| formula | space group | case | method | remark | shortest O-Ni distance [Å] | distance of O from the nearest ideal Ni site (a vacated one) [Å] |
|---|---|---|---|---|---|---|
| Ni₃Al | Pm3̄m | oxygen trapped by the nickel vacancy, O next to 4 Ni | DFT-r2SCAN | run without spin, though r2SCAN would give the crystal moments | 1.93 | 1.01 |